First-principles data

Crystal, System, Functional, Remark, Average majority-spin Ta d-level energy in the conduction band above the valence-band edge [eV], "Bottom of the Ta d level in the majority-spin channel of the conduction band, relative to the valence band maximum [eV]", "Majority-spin Ta d CB resonance, upper edge above Ev [eV]", Percent occupancy of the majority-spin Ta d resonant level in the conduction band [%], PDOS weight on Ta of the majority-spin Ta-d conduction-band level [%]
P3̅m1 HfS2 with Ta at 6.2×10²⁰ cm⁻³ on 4.17% of Hf sites, "no SOC, bulk layered, periodic neutral dopants at the undoped r2SCAN+rVV10 lattice constants, -3m site", r2SCAN on r2SCAN+rVV10 geometries, "not checked against measurements; another form is close in energy, and other methods may prefer it; its carriers are neither clearly free nor bound", 1.50, 1.32, 1.53, 1.0, 40